1. Cu3Ga4Se8 (Pm, no. 6): r²SCAN+rVV10 bulk modulus 57 GPa